ZrHfCTe (P63mc), neutral Hf-on-Zr antisite defect (Hf_Zr), periodic cell with 32 atoms
functional: HISS
density of states N(E) averaged over approximately E_F ± 0.4 eV: 0.206 states/eV per atom

CrCuAl intermetallic (P4/nmm), substitutional Zn on the Al site (Zn_Al), substituted fraction x = 1/8
functional: r²SCAN+SOC
substitutional energy: 0.69 eV

Hg3Cd4SeTe6 (P1), neutral Te vacancy (V_Te) (site 1 of 6), periodic cell with 28 atoms
functional: DFT-HSE06
average outward relaxation of the first-neighbor shell around the defect: -0.171 angstrom
maximum atomic displacement in the host lattice: 2.115 angstrom

Ga6PAs5 (C2), neutral Cu interstitial (Cu_i), 36-atom supercell, referenced to the pure elements
functional: DFT-PBEsol
E_form: 1.93 eV

L12 Mg3In (Pm-3m)
functional: PET-OMAD-S (machine-learned potential)
speed of sound (longitudinal, polycrystalline): 4.179 km s⁻¹
shear sound speed (polycrystalline): 2.243 km s⁻¹
Θ_D (elastic): 266.1 K

NbNi2Al intermetallic (P63/mmc)
functional: DFT-PBEsol
remark: without LO-TO splitting
top zone-centre optical mode: 389 cm⁻¹

rubidium arsenide (Rb3As2) (C2/c), neutral H interstitial (H_i), As-rich limit, 30-atom supercell
functional: DFT-r2SCAN
E_form: -0.29 eV

MgCoSn intermetallic (P4/nmm)
functional: DFT-r2SCAN
remark: doubtful
C44: 13.39 GPa
ν_VRH: 0.320

Ga3InZn4Mg2O12 (Pm)
functional: DFT (LDA)
hole eff. mass (directional harmonic avg.): 0.909 mₑ
MgZn2In2O6–MgZn2Ga2O6 mixing energy (R3m endmembers as reference): 46.83 meV atom⁻¹

Ca2Pd3AuSi4 (P-4m2), neutral Pd vacancy (site 3 of 3), 40-atom cell, from the pure elements
functional: SevenNet-l3i5 (machine-learned potential)
E_form: 1.71 eV

calcium nickel silicide (CaNi3Si2) (P6/mmm)
functional: DFT-r2SCAN
unit-cell parameter a: 5.173 angstrom
unit-cell edge length c: 3.572 angstrom

PdPbF6 (R-3m), (11-20) surface, 11.0 Å film
functional: r²SCAN+rVV10
calculated minimum vertical band gap: 1.840 eV